Calculations on HfPdCu in I4mm, No. 107 with r²SCAN yield a resistivity times mean free path, ρλ (in the basal plane) of 13.83 10⁻¹⁶ Ω m² and a resistivity times mean free path, ρλ (along c) of 18.54 10⁻¹⁶ Ω m². With PBEsol, we obtain for V3PdCu in I4mm, No. 107 a resistivity times mean free path, ρλ (in the basal plane) of 9.515 10⁻¹⁶ Ω m², a resistivity times mean free path, ρλ (along c) of 23.93 10⁻¹⁶ Ω m², a Poisson's ratio (Hill average) of 0.365, a longitudinal speed of sound in a polycrystal of 5.808 km/s, a transverse speed of sound in a polycrystal of 2.679 km/s and an elastic Debye temperature of 382.7 K. With PBEsol, we obtain for TiNb2CN2 in P-3m1, No. 164 a resistivity times mean free path, ρλ (in the basal plane) of 6.494 10⁻¹⁶ Ω m², a resistivity times mean free path, ρλ (along c) of 6.636 10⁻¹⁶ Ω m², a Poisson's ratio (Hill average) of 0.242, a longitudinal speed of sound in a polycrystal of 8.810 km/s, a transverse speed of sound in a polycrystal of 5.137 km/s and an elastic Debye temperature of 779.6 K. With PBEsol, we obtain for RuAl5 in P-62m, No. 189 a resistivity times mean free path, ρλ (in the basal plane) of 18.12 10⁻¹⁶ Ω m², a resistivity times mean free path, ρλ (along c) of 14.62 10⁻¹⁶ Ω m², a Poisson's ratio (Hill average) of 0.281, a longitudinal speed of sound in a polycrystal of 6.990 km/s, a transverse speed of sound in a polycrystal of 3.860 km/s and an elastic Debye temperature of 523.2 K. With PBEsol, we obtain for BaYPd2Ga2 in P-3m1, No. 164 a resistivity times mean free path, ρλ (in the basal plane) of 11.73 10⁻¹⁶ Ω m², a resistivity times mean free path, ρλ (along c) of 25.26 10⁻¹⁶ Ω m², a Poisson's ratio (Hill average) of 0.379, a longitudinal speed of sound in a polycrystal of 3.497 km/s, a transverse speed of sound in a polycrystal of 1.545 km/s and an elastic Debye temperature of 183.6 K. With PBEsol, we obtain for ZrTa3Ge2 in I4mm a resistivity times mean free path, ρλ (in the basal plane) of 16.46 10⁻¹⁶ Ω m², a resistivity times mean free path, ρλ (along c) of 35.49 10⁻¹⁶ Ω m² and a Poisson's ratio (Hill average) of 0.335. With r²SCAN, we obtain for LaPtNiSi in R3m (on the lattice of LaPtNiAl) a resistivity times mean free path, ρλ (in the basal plane) of 10.39 10⁻¹⁶ Ω m² and a resistivity times mean free path, ρλ (along c) of 29.76 10⁻¹⁶ Ω m². Calculations on CaCu2Sn in R-3m, No. 166 with PBEsol yield a resistivity times mean free path, ρλ (in the basal plane) of 14.96 10⁻¹⁶ Ω m², a resistivity times mean free path, ρλ (along c) of 33.03 10⁻¹⁶ Ω m², a Poisson's ratio (Hill average) of 0.275, a longitudinal speed of sound in a polycrystal of 3.980 km/s, a transverse speed of sound in a polycrystal of 2.216 km/s and an elastic Debye temperature of 270.3 K. Calculations on Sr2PtCu3 in R-3m, No. 166 with PBEsol yield a resistivity times mean free path, ρλ (in the basal plane) of 23.04 10⁻¹⁶ Ω m², a resistivity times mean free path, ρλ (along c) of 16.75 10⁻¹⁶ Ω m², a Poisson's ratio (Hill average) of 0.369, a longitudinal speed of sound in a polycrystal of 3.590 km/s, a transverse speed of sound in a polycrystal of 1.634 km/s and an elastic Debye temperature of 207.5 K. With PBEsol, we obtain for Ca4GeAs in P4/mmm, No. 123 a resistivity times mean free path, ρλ (in the basal plane) of 33.09 10⁻¹⁶ Ω m², a resistivity times mean free path, ρλ (along c) of 25.30 10⁻¹⁶ Ω m², a Poisson's ratio (Hill average) of 0.247, a longitudinal speed of sound in a polycrystal of 4.984 km/s, a transverse speed of sound in a polycrystal of 2.890 km/s and an elastic Debye temperature of 311.9 K. With r²SCAN, we obtain for NbCd2Ag in P4/mmm, No. 123 a resistivity times mean free path, ρλ (in the basal plane) of 9.516 10⁻¹⁶ Ω m² and a resistivity times mean free path, ρλ (along c) of 17.48 10⁻¹⁶ Ω m². Calculations on BaCa2LaIr in P4/mmm, No. 123 with PBEsol yield a resistivity times mean free path, ρλ (in the basal plane) of 21.39 10⁻¹⁶ Ω m², a resistivity times mean free path, ρλ (along c) of 27.26 10⁻¹⁶ Ω m², a Poisson's ratio (Hill average) of 0.281, a longitudinal speed of sound in a polycrystal of 3.432 km/s, a transverse speed of sound in a polycrystal of 1.893 km/s and an elastic Debye temperature of 190.0 K. With PBEsol, we obtain for HfTiMoNi in P4mm, No. 99 a resistivity times mean free path, ρλ (in the basal plane) of 8.482 10⁻¹⁶ Ω m², a resistivity times mean free path, ρλ (along c) of 15.35 10⁻¹⁶ Ω m², a Poisson's ratio (Hill average) of 0.347, a longitudinal speed of sound in a polycrystal of 4.906 km/s, a transverse speed of sound in a polycrystal of 2.375 km/s and an elastic Debye temperature of 319.1 K. Calculations on WNi2Au in P4/mmm, No. 123 with r²SCAN yield a resistivity times mean free path, ρλ (in the basal plane) of 7.907 10⁻¹⁶ Ω m² and a resistivity times mean free path, ρλ (along c) of 10.45 10⁻¹⁶ Ω m². With PBEsol, we obtain for LaZrNi2Ge2 in P-3m1, No. 164 a resistivity times mean free path, ρλ (in the basal plane) of 19.26 10⁻¹⁶ Ω m², a resistivity times mean free path, ρλ (along c) of 14.12 10⁻¹⁶ Ω m², a Poisson's ratio (Hill average) of 0.279, a longitudinal speed of sound in a polycrystal of 5.134 km/s, a transverse speed of sound in a polycrystal of 2.841 km/s and an elastic Debye temperature of 360.4 K. With PBEsol, we obtain for SrNiSi in P4/nmm, No. 129 a resistivity times mean free path, ρλ (in the basal plane) of 12.29 10⁻¹⁶ Ω m², a resistivity times mean free path, ρλ (along c) of 22.05 10⁻¹⁶ Ω m², a Poisson's ratio (Hill average) of 0.202, a longitudinal speed of sound in a polycrystal of 3.717 km/s, a transverse speed of sound in a polycrystal of 2.272 km/s and an elastic Debye temperature of 264.8 K. Calculations on Hf3CN2 in P-62m, No. 189 with PBEsol yield a resistivity times mean free path, ρλ (in the basal plane) of 11.99 10⁻¹⁶ Ω m², a resistivity times mean free path, ρλ (along c) of 6.499 10⁻¹⁶ Ω m², a Poisson's ratio (Hill average) of 0.300, a longitudinal speed of sound in a polycrystal of 5.412 km/s, a transverse speed of sound in a polycrystal of 2.893 km/s and an elastic Debye temperature of 419.4 K. With r²SCAN, we obtain for ZrHf2Mo in P4/mmm (on the lattice of ZrTi2Mo) a resistivity times mean free path, ρλ (in the basal plane) of 4.872 10⁻¹⁶ Ω m² and a resistivity times mean free path, ρλ (along c) of 9.355 10⁻¹⁶ Ω m². Calculations on TiAg5 in P4/mmm with PBEsol yield a resistivity times mean free path, ρλ (in the basal plane) of 8.477 10⁻¹⁶ Ω m², a resistivity times mean free path, ρλ (along c) of 13.87 10⁻¹⁶ Ω m², a Poisson's ratio (Hill average) of 0.386, a longitudinal speed of sound in a polycrystal of 4.060 km/s, a transverse speed of sound in a polycrystal of 1.751 km/s and an elastic Debye temperature of 231.1 K. With PBEsol, we obtain for Ba3MgAg2 in P4/mmm, No. 123 a resistivity times mean free path, ρλ (in the basal plane) of 17.87 10⁻¹⁶ Ω m², a resistivity times mean free path, ρλ (along c) of 16.87 10⁻¹⁶ Ω m², a Poisson's ratio (Hill average) of 0.264, a longitudinal speed of sound in a polycrystal of 2.803 km/s, a transverse speed of sound in a polycrystal of 1.587 km/s and an elastic Debye temperature of 161.8 K. With PBEsol, we obtain for Ca2CdIn in P4/mmm, No. 123 a resistivity times mean free path, ρλ (in the basal plane) of 12.71 10⁻¹⁶ Ω m² and a resistivity times mean free path, ρλ (along c) of 16.80 10⁻¹⁶ Ω m². With PBEsol, we obtain for TiNbP2 in R3m (on the lattice of ScNbP2) a resistivity times mean free path, ρλ (in the basal plane) of 14.71 10⁻¹⁶ Ω m² and a resistivity times mean free path, ρλ (along c) of 10.66 10⁻¹⁶ Ω m². With r²SCAN, we obtain for PdNiGaAl in P4mm, No. 99 a resistivity times mean free path, ρλ (in the basal plane) of 7.950 10⁻¹⁶ Ω m² and a resistivity times mean free path, ρλ (along c) of 8.687 10⁻¹⁶ Ω m². With PBEsol, we obtain for IrNiSi in P42/mmc, No. 131 a resistivity times mean free path, ρλ (in the basal plane) of 9.576 10⁻¹⁶ Ω m², a resistivity times mean free path, ρλ (along c) of 12.51 10⁻¹⁶ Ω m², a Poisson's ratio (Hill average) of 0.345, a longitudinal speed of sound in a polycrystal of 5.442 km/s, a transverse speed of sound in a polycrystal of 2.644 km/s and an elastic Debye temperature of 372.0 K.